Simulation summary

* Zr2Fe2Ge2C (C2/m): r²SCAN principal component of the electric field gradient at the germanium site 7.60 ×10²¹ V/m², η of the EFG at Ge 0.12, magnitude of the Ge quadrupole coupling constant 36.0 MHz, highest-frequency Ge NQR line 6.00 MHz, principal component of the electric field gradient at the carbon site -1.41 ×10²¹ V/m², η of the EFG at C 0.37
* Ga4Ru2Y3 (C2/m): r²SCAN principal component of the electric field gradient at the ruthenium site 4.03 ×10²¹ V/m², η of the EFG at Ru 0.93, magnitude of the Ru quadrupole coupling constant 44.9 MHz, highest-frequency Ru NQR line 12.0 MHz